compound, space group, case, functional, remark, result
hafnium oxide, Pca2_1, "Zr_Hf-Va_O associate, charge -1, spin 1/2, on the O site with 4 Hf at a mean 2.18 Å, about C1 symmetry, nucleus: Hf with 6 O at 2.08 to 2.20 Å, 3.33 Å from the atom with the most spin", r2SCAN on HSE06 geometries, the electron may be partly the host's own, net spin on the atom (in its Voronoi cell) 0.101 electrons
4H-silicon carbide, -, "vanadium substitutional on Si next to an interstitial H atom, 4H polytype, charge 0, spin 1, on the quasi-cubic site of Si, about Cs symmetry, nucleus: Si with 4 C at 1.84 to 1.89 Å, 3.12 Å from the atom with the most spin, mean of 2 alike", PBEsol on HSE06 geometries, -, net spin on the atom (in its Voronoi cell) 0.010 electrons
diamond cubic silicon, Fd-3m, "Au_Si-Fe_i associate, charge -1, spin 2, about Cs symmetry, nucleus: Si with 4 Si at 2.34 to 2.41 Å and 1 Fe at 2.57 Å, 2.57 Å from the atom with the most spin", r2SCAN on HSE06 geometries, the ground state is unsure, net spin on the atom (in its Voronoi cell) 0.038 electrons
monoclinic zirconia, -, "Cl_O-Va_O associate, charge 0, spin 1/2, on the O site with 3 Zr at a mean 2.09 Å and the O site with 3 Zr at a mean 2.09 Å, about C1 symmetry, nucleus: Zr with 7 O at 2.07 to 2.27 Å, 3.09 Å from the atom with the most spin", HSE06 hybrid DFT, -, net spin on the atom (in its Voronoi cell) 0.179 electrons; net s spin on the atom (in its PAW sphere) 0.011 electrons; net p spin on the atom (in its PAW sphere) 0.001 electrons; net d spin on the atom (in its PAW sphere) 0.118 electrons; net f spin on the atom (in its PAW sphere) 0.001 electrons